Computed values

Pt(111) surface with a 1/4 ML (2×2) oxygen overlayer in fcc hollow sites, surface Pt atom (bonded to 9 Pt, and to Ru of the adsorbate; 1.2 Å below the adsorbate-free surface's top heavy atom; one of 2 alike) beside the adsorbed product of the step RuCp2 → Ru(C5H5)* + C5H5*, θ = 0.94 nm⁻²; r²SCAN ΔSCF on r²SCAN+rVV10 geometries (remark: its lab check passed, but had no case like this; the program warned about the relaxation's electronic state; the product may have lower forms); Pt 4f7/2 binding energy (referenced to the Fermi level, calibrated to one measured line): 70.93 eV; ΔBE(Pt 4f7/2) vs. the substrate peak: -0.13 eV; initial-state component of the Pt 4f7/2 binding energy shift with respect to the substrate line: -0.29 eV; final-state contribution to the Pt 4f7/2 core-level shift relative to the substrate peak: 0.16 eV